Computed values

MnSnRuO6 in P42nm
functional: r²SCAN
MFA critical temperature T_c: 334 K
bandwidth of the spin-wave dispersion: 89 meV
magnon stiffness constant D: 637 meV Å²
exchange stiffness A: 2.6 pJ/m

AuBa2Ga7 in P-4m2, no. 115
functional: r²SCAN
electric field gradient V_zz at Au: -9.05 ×10²¹ V/m²
gold electric field gradient (EFG) asymmetry parameter: 0.00